compound  space group  case  functional  donor ionization energy ΔE$_{D}$ from the conduction band edge [eV]  acceptor charge transition level referenced to the VBM [eV]  distance of the deepest charge transition level from the closer band edge [eV]  peak emission energy E$_{em}$ of the defect [eV]  classical capture barrier [eV]
layered perovskite Nb$_{2}$Ca$_{2}$O$_{7}$  P2$_{1}$, #4  vanadium at the Nb position  r2SCAN, against HSE06's band edges  3.41  3.58  1.20  1.75  0.45